Relaxed structures from a DFT study of these cases:
- an O vacancy with Mg in place of Hf beside it near the interface of amorphous HfO2 on amorphous SiO2
- an O vacancy near the interface of amorphous HfO2 on amorphous SiO2

They can include metastable forms and reference structures, such as a clean host or a free molecule. Learned potentials proposed many of the starting structures, and made any amorphous part.

A periodic cell (Hf39MgO149Si35, charge -1, net moment 1 μB), relaxed in r2SCAN:
224
Lattice="11 0 0 0 11 0 0 0 24.3671" pbc="T T T"
O 7.037 3.689 0.072
Si 7.995 2.372 0.192
Hf 8.06 7.338 0.178
Hf 3.327 10.768 0.214
O 0.788 8.751 0.544
O 1.24 3.248 0.562
O 7.013 1.257 0.915
Hf 4.34 7.611 0.907
O 9.311 2.794 1.08
O 1.648 0.28 1.226
Hf 10.615 4.604 1.166
O 6.259 7.993 1.227
O 9.058 8.714 1.4
Hf 10.826 10.414 1.38
O 8.742 5.824 1.514
Hf 7.271 10.071 1.485
O 3.991 0.885 1.864
O 3.433 9.273 1.897
O 9.004 0.144 1.969
Hf 2.23 2.087 2.086
O 0.682 5.853 2.281
O 4.181 3.38 2.507
O 3.477 6.7 2.478
Hf 5.664 1.949 2.668
O 0.168 1.362 2.873
O 5.851 10.764 2.918
O 7.388 3.003 2.983
O 0.232 9.136 2.988
Hf 9.25 1.871 3.116
O 9.845 4.104 3.231
Hf 1.678 7.644 3.242
Hf 7.93 4.963 3.27
O 7.556 9.098 3.293
O 1.52 3.433 3.412
Hf 9.369 8.269 3.407
Hf 3.762 10.448 3.522
Hf 4.044 5.079 3.688
O 6.01 5.488 3.672
O 2.547 0.981 3.923
Hf 0.419 4.983 4.332
O 8.405 6.661 4.349
O 8.195 0.572 4.357
O 10.963 7.106 4.397
O 2.78 8.755 4.498
O 5.328 1.639 4.578
O 2.225 5.969 4.588
Hf 6.709 10.052 4.858
Hf 1.139 1.956 5.019
O 10.031 2.294 5.158
O 4.72 10.147 5.245
O 3.885 3.848 5.297
O 9.288 9.09 5.291
O 7.717 4.42 5.451
O 6.181 8.133 5.489
O 4.494 6.267 5.598
O 0.311 0.134 5.677
O 1.295 3.861 5.819
Hf 6.568 6.179 5.785
O 10.221 5.302 6.022
Hf 9.226 0.307 6.078
Hf 9.862 7.303 6.212
Hf 4.171 8.35 6.205
Hf 4.451 2.136 6.301
O 2.426 1.598 6.628
Hf 9.168 3.593 6.602
Hf 2.789 5.127 6.595
O 7.333 10.62 6.684
O 8.419 1.816 7.146
O 8.105 6.81 7.082
O 0.501 8.056 7.101
Hf 0.869 10.105 7.257
O 5.946 2.882 7.422
O 2.798 9.641 7.431
O 3.257 6.943 7.55
O 4.906 0.546 7.552
O 9.841 10.283 7.759
O 3.464 3.671 7.913
O 0.035 3.052 7.99
O 1.278 5.518 8.005
O 5.916 5.732 7.993
O 5.113 8.702 7.956
Hf 6.798 0.989 8.225
O 8.832 4.251 8.477
Hf 1.911 2.232 8.562
O 0.896 0.478 8.717
Hf 1.679 7.428 8.766
Hf 7.84 6.049 8.979
Hf 4.074 10.348 9.038
Hf 5.24 3.931 9.123
Hf 10.865 4.611 9.228
O 9.844 6.494 9.261
Hf 4.898 7.286 9.376
O 3.38 1.299 9.502
O 8.498 1.092 9.632
O 0.448 8.939 9.591
O 6.137 10.457 9.574
O 3.202 8.372 9.722
Hf 10.111 10.805 9.748
O 6.15 2.26 9.85
O 6.936 7.59 9.803
O 3.985 5.549 10.063
O 6.913 4.652 10.191
O 1.448 3.547 10.267
O 1.141 6.265 10.48
Hf 8.024 2.907 10.568
O 9.082 9.262 10.676
O 9.9 3.71 10.878
Hf 10.429 7.676 10.893
Hf 7.062 9.371 10.996
O 10.833 0.888 11.182
O 3.847 10.519 11.2
O 5.147 8.303 11.296
Mg 4.037 1.505 11.439
Hf 2.565 5.055 11.472
Hf 0.308 2.597 11.93
O 8.975 6.646 11.895
Si 4.165 9.29 12.171
O 7.27 10.904 12.155
O 2.336 2.021 12.316
O 7.836 2.425 12.409
O 0.386 7.854 12.572
O 5.332 1.654 12.823
Si 6.84 1.24 12.989
O 0.999 4.408 12.985
O 3.508 5.858 13.012
O 7.265 8.225 12.987
O 2.927 8.665 13.016
Si 8.397 7.071 13.32
O 5.181 9.739 13.396
Si 1.915 1.495 13.81
O 0.356 1.918 13.817
O 2.108 10.918 13.957
Si 0.072 7.644 14.129
Si 6.148 8.691 14.135
O 7.71 5.882 14.171
O 9.655 4.198 14.291
O 9.464 7.82 14.293
Si 2.328 9.392 14.348
Si 0.248 4.618 14.446
Si 4.339 6.041 14.377
O 5.362 7.317 14.41
O 7.321 0.954 14.538
O 5.098 4.627 14.631
O 0.447 6.198 14.716
O 2.817 2.24 14.906
O 0.952 8.752 14.9
Si 8.404 4.79 15.155
O 7.012 9.413 15.299
O 3.382 9.295 15.575
Si 7.591 10.913 15.707
O 7.242 3.829 15.784
O 0.708 3.922 15.834
O 3.483 6.297 15.754
Si 5.622 3.921 15.993
O 9.145 10.975 16.223
O 4.957 2.475 16.322
Si 3.403 2.031 16.387
O 9.121 5.507 16.416
O 3.102 0.534 16.888
O 0.28 1.458 16.853
O 6.777 0.318 17.045
Si 3.346 9.961 17.042
Si 0.889 2.964 17.115
O 5.085 4.844 17.242
Si 4.229 6.233 17.198
Si 9.964 0.69 17.432
O 2.489 2.929 17.39
O 5.366 7.367 17.417
O 4.743 9.834 17.77
Si 8.957 5.753 17.991
O 2.335 9.128 17.995
O 9.119 1.84 18.238
Si 6.149 10.409 18.197
O 7.673 6.621 18.28
O 3.132 6.546 18.351
O 0.155 3.484 18.475
O 10.248 6.552 18.522
Si 6.459 7.57 18.592
O 7.021 9.089 18.552
O 10.328 10.598 18.584
O 8.716 4.37 18.782
Si 9.681 3.123 19.066
Si 2.603 7.925 19.058
O 5.96 0.297 19.514
O 1.234 7.614 19.791
Si 10.691 7.239 19.907
O 5.89 7.157 20.055
Si 9.879 10.217 20.099
O 3.642 8.424 20.216
O 9.876 8.607 20.23
O 8.404 10.772 20.447
Si 7.003 0.522 20.706
O 9.67 2.871 20.68
O 7.194 2.109 20.827
O 10.481 6.17 21.113
Si 4.716 7.575 21.089
O 10.895 10.911 21.161
Si 8.362 2.863 21.644
O 3.933 6.286 21.68
O 7.823 4.337 22.013
O 6.322 10.966 22.052
O 5.408 8.489 22.256
Si 0.424 0.337 22.625
O 0.995 1.874 22.586
O 1.045 7.493 22.637
O 5.209 4.241 22.657
Si 10.673 6.568 22.678
O 2.603 4.117 22.769
Si 3.88 5.155 22.86
O 1.726 10.283 22.923
Si 6.147 9.713 23.026
O 8.552 2.051 23.05
Si 6.695 4.638 23.151
O 9.431 7.436 23.165
Si 1.996 2.792 23.498
Si 1.59 8.691 23.542
O 6.783 6.167 23.568
O 10.785 5.314 23.706
O 10.447 0.043 23.848
O 7.522 9.324 23.786
O 3.187 8.632 23.853
O 3.144 1.774 24.03
O 3.931 5.942 24.263
O 5.284 10.228 24.319

A periodic cell (Hf39MgO149Si35, charge -1, net moment 1 μB), relaxed in r2SCAN:
224
Lattice="11 0 0 0 11 0 0 0 24.3671" pbc="T T T"
O 7.036 3.695 0.077
Si 7.993 2.376 0.194
Hf 8.056 7.343 0.179
Hf 3.324 10.772 0.216
O 0.787 8.756 0.546
O 1.238 3.255 0.564
O 7.01 1.261 0.915
Hf 4.337 7.615 0.909
O 9.309 2.799 1.083
O 1.646 0.285 1.228
Hf 10.613 4.609 1.168
O 6.255 7.998 1.228
O 9.055 8.719 1.4
Hf 10.823 10.419 1.383
O 8.739 5.829 1.515
Hf 7.268 10.075 1.485
O 3.989 0.888 1.865
O 3.43 9.278 1.898
O 9 0.148 1.97
Hf 2.229 2.091 2.087
O 0.679 5.857 2.282
O 4.177 3.383 2.507
O 3.474 6.704 2.479
Hf 5.661 1.953 2.67
O 0.165 1.365 2.875
O 5.849 10.768 2.919
O 7.385 3.006 2.984
O 0.228 9.139 2.989
Hf 9.247 1.875 3.118
O 9.841 4.109 3.232
Hf 1.674 7.648 3.244
Hf 7.927 4.966 3.27
O 7.552 9.101 3.293
O 1.517 3.437 3.413
Hf 9.364 8.271 3.407
Hf 3.76 10.452 3.523
Hf 4.04 5.083 3.689
O 6.006 5.49 3.672
O 2.544 0.985 3.924
Hf 0.415 4.986 4.334
O 8.401 6.664 4.35
O 8.191 0.575 4.358
O 10.959 7.109 4.398
O 2.777 8.76 4.499
O 5.323 1.644 4.579
O 2.221 5.973 4.59
Hf 6.707 10.054 4.859
Hf 1.135 1.959 5.02
O 10.027 2.298 5.159
O 4.718 10.149 5.245
O 3.881 3.852 5.299
O 9.283 9.093 5.291
O 7.713 4.423 5.451
O 6.178 8.135 5.489
O 4.49 6.27 5.599
O 0.307 0.137 5.676
O 1.291 3.864 5.82
Hf 6.564 6.181 5.786
O 10.216 5.306 6.024
Hf 9.222 0.31 6.079
Hf 9.857 7.306 6.212
Hf 4.167 8.353 6.206
Hf 4.446 2.139 6.303
O 2.421 1.6 6.629
Hf 9.163 3.597 6.602
Hf 2.785 5.13 6.597
O 7.329 10.622 6.685
O 8.414 1.819 7.146
O 8.101 6.813 7.083
O 0.497 8.058 7.102
Hf 0.866 10.108 7.256
O 5.942 2.885 7.423
O 2.795 9.644 7.431
O 3.251 6.947 7.549
O 4.902 0.548 7.552
O 9.838 10.286 7.758
O 3.46 3.672 7.913
O 0.031 3.054 7.991
O 1.274 5.521 8.008
O 5.912 5.734 7.994
O 5.11 8.704 7.956
Hf 6.793 0.991 8.226
O 8.828 4.253 8.478
Hf 1.905 2.234 8.563
O 0.892 0.479 8.716
Hf 1.675 7.431 8.768
Hf 7.835 6.051 8.979
Hf 4.069 10.351 9.039
Hf 5.236 3.934 9.124
Hf 10.86 4.613 9.23
O 9.837 6.494 9.266
Hf 4.894 7.289 9.377
O 3.375 1.3 9.503
O 8.494 1.093 9.632
O 0.443 8.941 9.592
O 6.133 10.458 9.576
O 3.199 8.375 9.722
Hf 10.107 10.806 9.748
O 6.146 2.262 9.849
O 6.933 7.591 9.805
O 3.98 5.551 10.061
O 6.91 4.654 10.191
O 1.444 3.549 10.267
O 1.136 6.269 10.483
Hf 8.02 2.909 10.568
O 9.077 9.263 10.677
O 9.896 3.712 10.878
Hf 10.426 7.679 10.896
Hf 7.058 9.374 10.998
O 10.83 0.891 11.18
O 3.841 10.52 11.202
O 5.144 8.305 11.297
Mg 4.032 1.505 11.44
Hf 2.561 5.056 11.47
Hf 0.303 2.599 11.931
O 8.978 6.65 11.908
Si 4.162 9.292 12.172
O 7.267 10.908 12.155
O 2.333 2.027 12.317
O 7.831 2.429 12.41
O 0.382 7.873 12.574
O 5.328 1.657 12.821
Si 6.835 1.243 12.989
O 0.995 4.411 12.983
O 3.506 5.86 13.007
O 7.263 8.228 12.991
O 2.928 8.666 13.022
Si 8.398 7.08 13.33
O 5.18 9.744 13.395
Si 1.912 1.499 13.81
O 0.353 1.917 13.816
O 2.111 10.922 13.954
Si 0.071 7.656 14.13
Si 6.144 8.694 14.137
O 7.712 5.894 14.187
O 9.649 4.2 14.284
O 9.464 7.835 14.301
Si 0.241 4.625 14.441
Si 4.333 6.044 14.374
O 5.356 7.321 14.411
Si 2.331 9.397 14.352
O 7.315 0.958 14.538
O 5.093 4.631 14.63
O 0.44 6.205 14.709
O 2.812 2.246 14.907
O 0.955 8.757 14.906
Si 8.404 4.79 15.159
O 7.005 9.417 15.303
O 3.385 9.305 15.58
O 3.47 6.3 15.746
Si 7.583 10.918 15.71
O 7.236 3.834 15.785
O 0.705 3.929 15.828
Si 5.615 3.929 15.994
O 9.135 10.983 16.23
O 4.947 2.486 16.328
Si 3.393 2.039 16.39
O 9.137 5.485 16.422
O 3.086 0.541 16.889
O 0.267 1.471 16.854
O 6.764 0.325 17.043
Si 3.338 9.97 17.048
Si 0.878 2.977 17.114
O 5.081 4.859 17.239
Si 4.212 6.24 17.193
Si 9.953 0.702 17.436
O 2.478 2.938 17.391
O 5.332 7.39 17.419
O 4.727 9.856 17.792
Si 8.943 5.759 17.989
O 2.326 9.128 17.992
O 9.108 1.854 18.24
O 7.643 6.62 18.225
Si 6.142 10.42 18.201
O 3.11 6.54 18.345
O 0.14 3.503 18.469
O 10.219 6.574 18.528
O 7.011 9.094 18.548
Si 6.444 7.577 18.579
O 10.321 10.612 18.589
O 8.702 4.386 18.8
Si 9.671 3.137 19.069
Si 2.593 7.923 19.054
O 5.963 0.309 19.517
O 1.224 7.616 19.789
Si 10.679 7.249 19.911
O 5.891 7.158 20.048
Si 9.876 10.229 20.105
O 3.637 8.417 20.209
O 9.872 8.62 20.239
O 8.401 10.782 20.455
Si 7.001 0.533 20.712
O 9.668 2.879 20.683
O 7.191 2.12 20.834
O 10.473 6.178 21.116
Si 4.716 7.575 21.082
O 10.896 10.922 21.164
Si 8.362 2.872 21.648
O 3.938 6.287 21.679
O 7.824 4.346 22.019
O 6.317 10.975 22.056
O 5.407 8.496 22.246
Si 0.424 0.344 22.629
O 0.994 1.881 22.59
O 1.042 7.497 22.639
O 5.209 4.242 22.662
Si 10.669 6.573 22.681
O 2.602 4.122 22.77
Si 3.88 5.159 22.861
O 1.725 10.288 22.926
Si 6.143 9.717 23.024
O 8.552 2.058 23.053
Si 6.694 4.643 23.156
O 9.428 7.442 23.168
Si 1.995 2.799 23.501
Si 1.587 8.695 23.544
O 6.778 6.173 23.571
O 10.781 5.318 23.708
O 10.445 0.048 23.85
O 7.517 9.327 23.785
O 3.184 8.636 23.853
O 3.142 1.78 24.035
O 3.929 5.947 24.263
O 5.279 10.23 24.317

A periodic cell (Hf39MgO149Si35), relaxed in r2SCAN:
224
Lattice="11 0 0 0 11 0 0 0 24.3671" pbc="T T T"
O 6.975 3.616 0.109
Hf 8.018 7.335 0.123
Si 7.952 2.299 0.176
Hf 3.253 10.707 0.246
O 1.135 3.244 0.543
O 0.679 8.635 0.476
O 7.007 1.168 0.926
Hf 4.293 7.566 0.913
O 9.277 2.745 1.038
Hf 10.574 4.612 1.12
O 1.542 0.205 1.272
O 8.694 5.7 1.292
O 6.213 8.009 1.255
Hf 10.764 10.252 1.312
O 8.991 8.617 1.477
Hf 7.267 10.026 1.545
O 3.966 0.82 1.843
O 3.409 9.242 1.907
O 9.037 0.098 2.016
Hf 2.215 2.078 2.024
O 0.538 5.916 2.323
O 4.146 3.296 2.445
O 3.377 6.662 2.467
Hf 5.622 1.886 2.656
O 0.188 1.573 2.933
O 7.353 2.906 2.93
Hf 7.802 4.892 2.958
O 0.201 9.059 3.002
O 5.828 10.746 2.962
Hf 9.241 1.867 3.101
O 9.759 4.111 3.17
O 1.642 3.566 3.349
Hf 1.648 7.608 3.306
O 5.878 5.424 3.425
O 7.599 9.192 3.41
Hf 3.739 10.426 3.541
Hf 3.9 4.98 3.61
Hf 9.355 8.256 3.579
O 2.528 0.98 3.832
O 8.222 6.583 4.031
Hf 0.312 4.993 4.315
O 8.242 0.588 4.446
O 2.816 8.726 4.508
O 5.321 1.637 4.613
O 2.176 5.957 4.609
O 10.946 7.102 4.592
Hf 1.093 2.013 4.89
Hf 6.703 10.144 4.933
O 9.947 2.384 5.2
O 3.806 3.836 5.297
O 7.454 4.353 5.261
O 4.69 10.175 5.311
Hf 6.606 6.243 5.434
O 0.259 0.174 5.479
O 4.532 6.253 5.541
O 6.193 8.207 5.453
O 9.25 8.93 5.512
O 1.203 3.853 5.795
O 10.02 5.226 5.905
Hf 9.288 0.377 6.154
Hf 4.222 8.281 6.179
Hf 4.361 2.145 6.293
O 2.39 1.379 6.407
Hf 8.854 3.686 6.434
Hf 10.027 7.256 6.515
Hf 2.698 5.107 6.573
O 7.442 10.603 6.784
O 8.012 6.621 6.942
O 0.42 8.618 7.127
Hf 1.33 10.691 7.113
O 8.405 1.87 7.206
O 2.815 9.399 7.341
O 5.875 2.909 7.448
O 0.918 5.977 7.548
O 3.301 6.828 7.639
O 4.808 0.645 7.696
O 10.48 0.059 7.928
O 3.336 3.658 7.913
O 5.094 8.696 7.985
Hf 6.795 1.014 8.258
O 0.571 3.185 8.299
O 5.765 5.72 8.254
O 8.982 4.316 8.416
Hf 1.668 7.777 8.483
O 2.269 0.428 8.868
Hf 7.734 6.059 8.932
O 9.76 6.825 8.95
Hf 4.082 10.251 9.018
Hf 10.941 4.806 9.122
Hf 5.225 3.841 9.197
Hf 2.122 2.412 9.284
Hf 4.815 7.231 9.429
O 6.191 10.49 9.529
O 8.639 1.069 9.686
O 3.149 8.46 9.724
O 6.386 2.263 9.82
O 6.903 7.622 9.772
O 0.486 9.154 9.776
Hf 10.303 10.939 9.87
O 1.041 6.481 10.08
O 3.88 2.698 10.202
O 6.982 4.616 10.2
O 3.844 5.683 10.421
Hf 8.198 2.956 10.479
O 0.415 1.424 10.589
O 1.503 4.009 10.644
Hf 10.403 7.709 10.713
O 9.148 9.372 10.693
O 9.969 3.962 10.826
Hf 7.111 9.417 10.914
O 5.135 8.5 11.197
O 3.947 10.791 11.166
O 8.851 6.633 11.549
Hf 2.222 5.689 11.663
Mg 4.187 1.69 11.844
Hf 0.285 2.881 12.018
Si 4.199 9.488 12.092
O 7.299 10.9 12.159
O 8.273 2.334 12.322
O 2.327 2.137 12.426
O 0.609 7.109 12.4
O 7.192 8.169 12.838
O 2.878 8.835 12.772
O 5.702 1.914 12.923
Si 7.152 1.296 12.988
Si 8.326 6.986 13.019
O 0.93 4.455 13.252
O 3.311 6.122 13.27
O 5.162 9.783 13.403
O 0.216 1.847 13.73
Si 1.798 1.526 13.835
O 9.528 7.738 13.813
O 7.72 5.802 13.924
Si 0.11 7.434 13.935
O 2.087 10.966 13.915
Si 6.186 8.713 14.061
Si 2.259 9.415 14.166
O 0.823 8.765 14.45
O 7.652 0.973 14.514
Si 4.298 6.165 14.528
O 5.4 7.377 14.481
O 9.637 4.221 14.582
Si 0.213 4.643 14.73
O 4.993 4.7 14.659
O 2.641 2.224 15.005
O 0.369 6.239 14.973
O 7.176 9.413 15.129
Si 8.284 4.905 15.167
O 3.193 9.179 15.45
Si 7.795 10.86 15.64
O 7.165 3.874 15.727
Si 5.55 3.885 15.95
O 3.561 6.396 15.966
O 0.718 3.921 16.075
O 4.951 2.392 16.163
O 9.332 10.833 16.19
Si 3.417 1.937 16.389
O 8.709 5.882 16.394
O 3.228 0.409 16.835
O 0.393 1.369 16.877
Si 3.436 9.825 16.908
O 6.957 0.219 16.975
Si 0.983 2.853 17.268
O 5.008 4.659 17.291
O 4.954 9.615 17.338
Si 10.08 0.573 17.428
Si 4.331 6.135 17.37
O 2.586 2.793 17.494
O 5.615 7.093 17.57
Si 8.956 5.761 17.986
O 2.532 9.059 18.002
Si 6.242 10.249 18.029
O 9.192 1.697 18.214
O 8.856 4.225 18.433
O 10.338 6.472 18.418
O 7.127 8.972 18.5
O 3.288 6.504 18.551
O 10.425 10.481 18.578
O 0.266 3.269 18.662
O 7.835 6.493 18.843
Si 6.593 7.47 18.791
Si 9.703 3.007 19.031
Si 2.673 7.904 19.134
O 5.919 0.112 19.35
O 1.234 7.62 19.726
Si 10.706 7.18 19.83
Si 9.866 10.129 20.064
O 5.894 7.253 20.225
O 9.851 8.518 20.178
O 8.382 10.707 20.335
O 3.609 8.444 20.359
Si 6.935 0.378 20.574
O 9.502 2.859 20.637
O 7.067 1.971 20.761
O 10.482 6.113 21.04
Si 4.667 7.557 21.22
O 10.838 10.835 21.158
Si 8.196 2.771 21.595
O 3.883 6.229 21.71
O 6.259 10.77 21.9
O 7.654 4.238 21.992
O 0.997 7.486 22.543
O 5.331 8.37 22.47
Si 0.359 0.282 22.614
O 0.919 1.823 22.578
Si 10.639 6.537 22.605
O 5.11 4.168 22.736
O 2.516 4.071 22.759
Si 3.792 5.101 22.891
O 1.671 10.246 22.933
O 8.426 1.975 23.009
O 9.371 7.385 23.091
Si 6.094 9.684 23.052
Si 6.604 4.571 23.192
Si 1.889 2.764 23.496
Si 1.533 8.64 23.502
O 6.715 6.1 23.617
O 10.797 5.314 23.66
O 7.483 9.339 23.822
O 10.368 10.975 23.825
O 3.11 8.587 23.888
O 3.008 1.765 24.128
O 3.834 5.894 24.291
O 5.209 10.287 24.273

A periodic cell (Hf39MgO149Si35, charge +1, net moment 1 μB), relaxed in r2SCAN:
224
Lattice="11 0 0 0 11 0 0 0 24.3671" pbc="T T T"
O 6.952 3.606 0.115
Hf 7.995 7.333 0.122
Si 7.93 2.292 0.17
Hf 3.24 10.696 0.236
O 0.664 8.636 0.494
O 1.119 3.247 0.592
O 6.992 1.165 0.937
Hf 4.28 7.558 0.903
O 9.252 2.74 1.045
Hf 10.518 4.602 1.101
O 1.541 0.193 1.278
O 8.663 5.7 1.327
O 6.193 8.009 1.263
Hf 10.75 10.253 1.333
O 8.974 8.607 1.487
Hf 7.244 10.017 1.543
O 3.953 0.814 1.853
O 3.402 9.234 1.911
O 9.006 0.081 2.032
Hf 2.202 2.045 2.027
O 0.514 5.87 2.338
O 4.092 3.302 2.471
O 3.365 6.655 2.477
Hf 5.595 1.891 2.66
O 0.15 1.509 2.921
O 7.326 2.907 2.954
Hf 7.787 4.894 3.002
O 0.189 9.039 3.018
O 5.825 10.754 2.977
Hf 9.2 1.846 3.102
O 9.733 4.083 3.184
Hf 1.645 7.603 3.323
O 7.574 9.164 3.413
O 1.577 3.492 3.483
O 5.873 5.43 3.491
Hf 3.746 10.404 3.537
Hf 3.912 4.997 3.625
Hf 9.334 8.242 3.58
O 2.486 0.917 3.817
O 8.233 6.563 4.096
Hf 0.275 4.982 4.287
O 8.228 0.576 4.466
O 2.817 8.707 4.521
O 5.259 1.653 4.61
O 2.159 5.925 4.617
O 10.933 7.082 4.597
Hf 1.04 1.882 4.876
Hf 6.705 10.116 4.941
O 9.965 2.352 5.22
O 3.764 3.847 5.311
O 7.472 4.343 5.298
O 4.697 10.16 5.314
O 0.245 0.084 5.483
Hf 6.613 6.218 5.533
O 6.202 8.178 5.485
O 9.251 8.936 5.518
O 4.505 6.251 5.591
O 1.247 3.814 5.803
O 10.093 5.156 5.951
Hf 9.273 0.308 6.169
Hf 4.239 8.303 6.207
Hf 4.34 2.155 6.31
O 2.367 1.352 6.398
Hf 8.859 3.644 6.47
Hf 10.058 7.25 6.513
Hf 2.787 5.193 6.612
O 7.43 10.571 6.799
O 8.072 6.617 6.964
O 0.42 8.612 7.145
Hf 1.331 10.671 7.14
O 8.401 1.832 7.203
O 5.87 2.913 7.442
O 2.816 9.388 7.362
O 0.982 5.99 7.524
O 4.8 0.647 7.698
O 3.356 6.845 7.706
O 10.48 0.057 7.939
O 3.349 3.685 7.91
O 5.11 8.722 8.001
O 0.611 3.225 8.196
O 5.82 5.732 8.208
Hf 6.785 1.013 8.262
O 8.985 4.29 8.432
Hf 1.682 7.788 8.513
O 2.273 0.431 8.875
Hf 7.768 6.065 8.97
O 9.811 6.793 8.953
Hf 4.091 10.262 9.049
Hf 10.961 4.814 9.119
Hf 5.234 3.857 9.202
Hf 2.122 2.419 9.283
Hf 4.838 7.24 9.437
O 6.192 10.51 9.549
O 8.647 1.075 9.691
O 3.167 8.466 9.745
O 6.4 2.281 9.81
O 6.921 7.638 9.76
O 0.502 9.152 9.778
Hf 10.303 10.947 9.882
O 1.068 6.474 10.077
O 3.888 2.677 10.175
O 6.981 4.632 10.212
O 3.883 5.659 10.401
Hf 8.208 2.965 10.48
O 0.421 1.457 10.552
O 1.502 4.008 10.606
Hf 10.425 7.705 10.728
O 9.164 9.363 10.691
O 9.985 3.978 10.806
Hf 7.126 9.427 10.928
O 5.153 8.508 11.193
O 3.958 10.795 11.18
O 8.844 6.623 11.507
Hf 2.248 5.677 11.667
Mg 4.205 1.699 11.847
Hf 0.284 2.886 12.021
Si 4.217 9.488 12.102
O 7.347 10.906 12.163
O 8.337 2.332 12.318
O 2.332 2.155 12.409
O 0.642 7.098 12.388
O 7.204 8.164 12.827
O 2.9 8.825 12.774
O 5.755 1.937 12.877
Si 7.197 1.306 12.988
Si 8.331 6.971 12.99
O 0.949 4.461 13.235
O 3.345 6.119 13.251
O 5.191 9.786 13.401
O 0.23 1.842 13.719
Si 1.816 1.531 13.823
O 9.549 7.726 13.756
O 7.733 5.791 13.9
Si 0.128 7.435 13.92
O 2.114 10.972 13.877
Si 6.211 8.714 14.067
Si 2.266 9.422 14.156
O 0.821 8.782 14.418
O 7.667 0.983 14.519
Si 4.319 6.165 14.527
O 5.42 7.381 14.486
O 9.656 4.228 14.556
Si 0.23 4.648 14.723
O 5.011 4.7 14.652
O 2.66 2.228 14.99
O 0.39 6.246 14.96
O 7.212 9.417 15.119
Si 8.299 4.903 15.151
O 3.185 9.184 15.445
Si 7.827 10.863 15.642
O 7.181 3.876 15.717
Si 5.566 3.888 15.949
O 3.562 6.392 15.953
O 0.728 3.924 16.065
O 4.962 2.396 16.159
O 9.367 10.841 16.18
Si 3.426 1.944 16.385
O 8.728 5.887 16.37
O 3.218 0.417 16.828
O 0.411 1.378 16.882
Si 3.446 9.834 16.899
O 7.003 0.214 16.986
Si 0.994 2.864 17.27
O 5.024 4.672 17.283
O 4.978 9.647 17.282
Si 10.096 0.581 17.431
Si 4.311 6.132 17.371
O 2.598 2.811 17.483
O 5.562 7.123 17.604
Si 8.954 5.773 17.969
O 2.562 9.056 17.999
Si 6.249 10.256 18.023
O 9.204 1.708 18.207
O 8.867 4.237 18.418
O 10.324 6.502 18.412
O 3.244 6.478 18.539
O 7.105 8.972 18.527
O 10.429 10.493 18.589
O 0.274 3.282 18.663
O 7.81 6.485 18.808
Si 6.573 7.468 18.805
Si 9.707 3.019 19.024
Si 2.668 7.894 19.127
O 5.907 0.126 19.337
O 1.223 7.65 19.727
Si 10.696 7.2 19.825
Si 9.855 10.143 20.068
O 9.836 8.532 20.19
O 5.907 7.228 20.256
O 3.618 8.421 20.349
O 8.371 10.726 20.328
Si 6.918 0.383 20.566
O 9.485 2.87 20.631
O 7.044 1.974 20.773
O 10.472 6.123 21.03
Si 4.663 7.54 21.225
O 10.814 10.846 21.18
Si 8.182 2.774 21.591
O 3.865 6.221 21.724
O 6.245 10.753 21.888
O 7.639 4.239 22.003
O 5.309 8.358 22.488
Si 0.333 0.286 22.635
O 0.891 1.828 22.619
Si 10.618 6.532 22.596
O 0.978 7.478 22.562
O 5.087 4.157 22.747
O 2.489 4.072 22.787
Si 3.773 5.094 22.9
O 8.418 1.976 23.009
Si 6.078 9.678 23.046
O 1.65 10.249 22.951
O 9.352 7.373 23.099
Si 6.583 4.562 23.197
Si 1.864 2.771 23.527
Si 1.509 8.638 23.513
O 6.692 6.089 23.637
O 10.762 5.299 23.652
O 7.464 9.332 23.828
O 3.089 8.587 23.895
O 10.351 10.975 23.854
O 2.983 1.773 24.169
O 3.817 5.884 24.304
O 5.197 10.291 24.273
